Computed values

[r2SCAN meta-GGA] CoRuPt₂Ni₄Si₈ (Cm): calculated Eg = 0.0 eV
[PBEsol+D3(BJ)] CaBiS₂F (P4/nmm), ultrathin sheet, 1L: electron effective mass m* = 0.10 m_0
[HSE06@PBE] Mg2Si (Fm-3m), (111) surface, 7.3 Å film: calculated smallest direct gap = 1.781 eV [observed: bulk Mg2Si (Fm-3m): smallest direct gap 2.17 eV]
[DFT (PBEsol)] ordered SnS₁.₅Te₀.₅ (Ima2): electronic density of states near the Fermi level (within about 0.4 eV) = 0.202 states/eV per atom
[MS2] Na4MnN2S (P4/mmm), neutral S-on-N antisite, 32-atom cell, from the pure elements (remark: doubtful: it includes the strain energy of another functional's geometry): ΔEf = -1.0 eV
[HSE06@PBE] rutile hafnium(IV) oxide (001) surface, t_film = 14.6 Å: calculated Eg = 5.2 eV [observed: bulk HfO2 (phase not stated): band gap 5.5 eV]
[DFT (PBE)] HInO₂ (100) surface (Pmn2₁), t_film = 6.6 Å: electron affinity (EA) = 4.9 eV
[PET-MAD-S 1.6 (machine-learned potential)] Sn₅SiGe₆ (P31m): average volume per atom = 28 Å^3/atom
[DFT (PBEsol)] CaF2-type cobalt disilicide (111) surface, t_film = 9.3 Å: electronic density of states near the Fermi level (within about 0.2 eV) = 0.689 states/eV per atom
[r2SCAN meta-GGA] diamond cubic Si (Fd-3m), (111) surface, 6.3 Å film, hydrogen-capped: E_vac − E_VBM = 5.1 eV
[DFT (PBEsol)] SnGe3 (Fmm2): electronic density of states near the Fermi level (within about 0.4 eV) = 0.110 states/eV per atom, Voigt–Reuss–Hill shear modulus = 26.88 GPa, aggregate Young's modulus Y (VRH) = 69.12 GPa, Poisson's ratio (Hill) = 0.285, Vickers hardness HV from an empirical formula = 4.060 GPa, longitudinal sound speed in the polycrystalline material = 4.171 km/s
[DFT (PBEsol)] NaSnN (P63mc), (11-20) surface, 10.0 Å film: electron affinity (EA) = 2.8 eV
[r²SCAN+D3(BJ)] magnesium ditantalate (Pmn2₁), phosphorus-on-oxygen substitution (site 4 of 4), on 1 of 24 sublattice sites: substitution energy = 7.2 eV
[MACE-MPA-0+D3(BJ) (machine-learned potential)] ordered GaTe₀.₅Se₀.₂₅S₀.₂₅ (Cm): Voigt–Reuss–Hill shear modulus = 16.74 GPa, aggregate Young's modulus Y (VRH) = 42.27 GPa, highest Γ-point phonon frequency of the simulation cell = 280.2 1/cm, excess enthalpy over a mechanical mixture of Cm Ga₄Se₃S and Cm Ga₄Te₃S = 0.804 meV per atom, Poisson's ratio (Hill) = 0.263
[DFT-LDA] MnBi₂Te₄ (manganese bismuth telluride), germanium-on-manganese substitution in a sheet, on 1 of 4 sublattice sites (remark: doubtful: it includes the strain energy of another functional's geometry): substitution energy = -0.9 eV
[DFT (PBE)] NbVAsP (Imm2): calculated Eg = 0.0 eV